DFT results

pseudomorphic Pd on clean TiN(100), 3 atomic layers; r²SCAN+rVV10; work function: 5.02 eV; shortest distance between the first layer and substrate N atoms: 2.08 angstrom; mean Bader charge per first-layer atom: -0.16 e; absolute value of the Hirshfeld-projected spin moment per atom, top layer: 0.27 μB; top-layer d-band center, ε$_d$ − E$_F$: -1.57 eV
an adlayer of AlF on Al/Co-terminated CoAl(110), 0.91 nm² cell; rev-vdW-DF2 (remark: lies above a mixture of thinner and denser layers in rev-vdW-DF2; the program warned about an electronic state); WF at 4.4 per nm²: 4.31 eV; mean Bader charge per adsorbate at 4.4 per nm²: 0.75 e
SiH$_3$ adlayer/TiSi(210) (Si-terminated, b < c < a), surface cell area 0.97 nm²; rev-vdW-DF2; WF at 8.2 per nm²: 4.55 eV; mean Bader charge per adsorbate at 8.2 per nm²: -0.22 e
initially bare TiN(100) with 2.8 N per 100 Å² replaced by O, 0.71 nm² surface cell; r²SCAN+rVV10; work function: 2.61 eV; work function change relative to the unmodified surface: -0.19 eV
Ir lattice-matched in-plane to an Pt(100) substrate, coverage of 1 monolayer; r²SCAN+rVV10; work function: 5.90 eV; shortest distance between the first layer and substrate Pt atoms: 2.67 angstrom; mean Bader charge per first-layer atom: 0.02 e; absolute value of the Hirshfeld-projected spin moment per atom, top layer: 0.00 μB; top-layer d-band center, ε$_d$ − E$_F$: -1.95 eV
SiCl(ads) on Mo(321), surface cell area 1.11 nm²; rev-vdW-DF2; WF at 7.2 per nm²: 5.34 eV; mean Bader charge per adsorbate at 7.2 per nm²: -0.33 e; WF at 9.0 per nm²: 5.44 eV; mean Bader charge per adsorbate at 9.0 per nm²: -0.25 e; WF at 9.9 per nm²: 5.37 eV; mean Bader charge per adsorbate at 9.9 per nm²: -0.22 e
Mg adatom on porous free-standing graphene lacking one six-atom ring, with 6 in-plane N atoms taking the place of the rim atoms, initial adsorption site, periodic layer of 66 atoms per supercell; r²SCAN+rVV10; φ on the metal-atom side: 3.92 eV
layer of adsorbed I atoms on Mo/Si-terminated tetragonal MoSi$_2$(110), surface cell area 1.25 nm²; rev-vdW-DF2 (remark: the surface itself rearranges); WF at 8.0 per nm²: 4.84 eV; mean Bader charge per adsorbate at 8.0 per nm²: -0.28 e
one Au atom on free-standing graphene with a Stone-Wales defect, where it lands, in a periodic sheet of 72 atoms; r²SCAN+rVV10 (remark: the atom heals the defect); φ on the metal-atom side: 4.62 eV
Co (space group Fm$\bar{3}$m), suspended (111)-oriented film, 1.2 nm in thickness,, 6 ML thick; PBEsol (remark: this method missed its lab check on elements' work functions); work function: 5.17 eV
an adlayer of atomic Cl on Si/Ti-terminated C54-TiSi2(131) (axes a < b < c), 1.11 nm² cell; rev-vdW-DF2; WF at 0.9 per nm²: 4.92 eV; mean Bader charge per adsorbate at 0.9 per nm²: -0.59 e; WF at 3.6 per nm²: 5.71 eV; mean Bader charge per adsorbate at 3.6 per nm²: -0.57 e; WF at 5.4 per nm²: 5.67 eV; mean Bader charge per adsorbate at 5.4 per nm²: -0.59 e
NH* adlayer on Si-terminated ZrSi$_2$(021) (cell axes c < a < b), surface cell area 0.92 nm²; rev-vdW-DF2 (remark: the surface itself rearranges; at best metastable in rev-vdW-DF2); WF at 18.6 per nm²: 5.59 eV; mean Bader charge per adsorbate at 18.6 per nm²: -1.37 e
Al(111) surface carrying 7.3 adsorbed oxygen atoms per nm², with no termination before adsorption, 0.83 nm² surface cell; RPBE//r²SCAN+rVV10 (remark: r2SCAN+rVV10 missed its lab check on level shifts); work function: 4.09 eV; work function change relative to the unmodified surface: 0.07 eV
NiAl (space group Pm$\bar{3}$m), suspended 0.85 nm diameter [111]-oriented nanowire, modeled as a periodic Al$_{12}$Ni$_{12}$ cell of 24 atoms; PBEsol on rescaled r²SCAN geometries (remark: this method missed its lab check on elements' work functions); work function: 4.63 eV
layer of adsorbed CHC on Ni/Si-terminated NiSi(010) (lattice parameters b < a < c), surface cell area 1.16 nm²; rev-vdW-DF2 (remark: the surface itself rearranges); WF at 10.4 per nm²: 3.67 eV; mean Bader charge per adsorbate at 10.4 per nm²: -1.45 e
single Co adatom on a free-standing pristine 1H-TaS$_2$ monolayer, initial adsorption site, periodic layer of 48 atoms per supercell; rev-vdW-DF2; φ on the metal-atom side: 5.89 eV
Os lattice-matched in-plane to an Ta(100) substrate, 2 atomic layers; r²SCAN+rVV10; work function: 4.90 eV; shortest distance between the first layer and substrate Ta atoms: 2.82 angstrom; mean Bader charge per first-layer atom: -0.54 e; absolute value of the Hirshfeld-projected spin moment per atom, top layer: 0.00 μB; top-layer d-band center, ε$_d$ − E$_F$: -1.66 eV
Nb lattice-matched in-plane to an Ag(111) substrate, coverage of 1 monolayer; r²SCAN+rVV10; work function: 5.01 eV; shortest distance between the first layer and substrate Ag atoms: 2.96 angstrom; mean Bader charge per first-layer atom: 0.24 e; absolute value of the Hirshfeld-projected spin moment per atom, top layer: 0.36 μB; top-layer d-band center, ε$_d$ − E$_F$: 0.64 eV
single gallium atom on free-standing graphene with a triple vacancy, initial adsorption site, periodic layer of 69 atoms per supercell; r²SCAN+rVV10; φ on the metal-atom side: 4.95 eV
initially bare RuAl(110), after adsorbing 1.0 O per nm², 1.00 nm² cell; r²SCAN+rVV10 (remark: r2SCAN+rVV10's magnetism here may be an artefact; this method missed its lab check on level shifts); work function: 4.95 eV; work function change relative to the unmodified surface: 0.12 eV
NbAs (space group I4$_1$md), suspended (001)-oriented film, 1.77 nm in thickness,, thickness: 12 atomic layers, termination: asymmetric (Nb on top), adsorbate: F (ordered, top side only), coverage: 8.3 atoms/nm²; RPBE on rescaled r²SCAN geometries (remark: this method missed its lab check on elements' work functions); WF (avg. of top and bottom faces): 5.27 eV
NbP (space group I4$_1$md), suspended 1.21 nm diameter [100]-oriented nanowire, modeled as a periodic Nb$_{12}$P$_{12}$ cell of 24 atoms; RPBE on rescaled r²SCAN geometries (remark: this method missed its lab check on elements' work functions); work function: 4.08 eV
an adlayer of dmbd on Ru(10-15), 1.35 nm² cell, dmbd: 2,3-dimethylbutadiene; rev-vdW-DF2 (remark: a forced packing, past saturation); WF at 3.7 per nm²: 3.35 eV; mean Bader charge per adsorbate at 3.7 per nm²: -0.49 e
OH adsorbed on Co/Si-terminated CoSi$_2$(110), surface cell area 1.21 nm²; rev-vdW-DF2 (remark: the surface itself rearranges; at best metastable in rev-vdW-DF2; may be far too high, as forms that rebuild the surface were set aside); WF at 14.8 per nm²: 3.91 eV; mean Bader charge per adsorbate at 14.8 per nm²: -0.77 e
CuAl$_2$ (space group I4/mcm), suspended 0.62 nm diameter [110]-oriented nanowire, modeled as a periodic Al$_{12}$Cu$_6$ cell of 18 atoms; RPBE on rescaled r²SCAN geometries (remark: this method missed its lab check on elements' work functions; run without spin, though it may be magnetic); work function: 4.10 eV
pseudomorphic V on monolayer h-BN, 2 atomic layers; r²SCAN+rVV10; work function: 5.54 eV; shortest distance between the first layer and substrate N atoms: 2.13 angstrom; mean Bader charge per first-layer atom: 0.33 e; absolute value of the Hirshfeld-projected spin moment per atom, top layer: 0.00 μB; top-layer d-band center, ε$_d$ − E$_F$: 0.72 eV
Ru lattice-matched in-plane to an Ag(110) substrate, coverage of 1 monolayer; r²SCAN+rVV10; work function: 4.22 eV; shortest distance between the first layer and substrate Ag atoms: 2.76 angstrom; mean Bader charge per first-layer atom: 0.09 e; absolute value of the Hirshfeld-projected spin moment per atom, top layer: 2.42 μB; top-layer d-band center, ε$_d$ − E$_F$: -1.18 eV
Nb lattice-matched in-plane to an Ir(111) substrate, 3 atomic layers; r²SCAN+rVV10; work function: 5.28 eV; shortest distance between the first layer and substrate Ir atoms: 2.77 angstrom; mean Bader charge per first-layer atom: 0.46 e; absolute value of the Hirshfeld-projected spin moment per atom, top layer: 0.00 μB; top-layer d-band center, ε$_d$ − E$_F$: 0.83 eV
Au lattice-matched in-plane to an Zn(0001) substrate, 3 atomic layers; r²SCAN+rVV10; work function: 5.34 eV; shortest distance between the first layer and substrate Zn atoms: 2.77 angstrom; mean Bader charge per first-layer atom: -0.08 e; absolute value of the Hirshfeld-projected spin moment per atom, top layer: 0.00 μB; top-layer d-band center, ε$_d$ − E$_F$: -4.09 eV
NH$_2$(ads) on Ir(211), surface cell area 1.09 nm²; rev-vdW-DF2 (remark: at best metastable in rev-vdW-DF2); WF at 14.6 per nm²: 2.70 eV; mean Bader charge per adsorbate at 14.6 per nm²: -0.31 e
Cu(111) surface carrying 9.1 adsorbed sulfur atoms per nm², with no termination before adsorption, 0.66 nm² surface cell; RPBE//r²SCAN+rVV10 (remark: a rebuilt layer, which a real surface needn't reach; r2SCAN+rVV10 missed its lab check on level shifts); work function: 5.23 eV; work function change relative to the unmodified surface: 0.57 eV
Os (space group P6$_3$/mmc), suspended (0001)-oriented film, 0.43 nm in thickness,, 2 ML thick; RPBE on rescaled r²SCAN geometries (remark: this method missed its lab check on elements' work functions); work function: 4.90 eV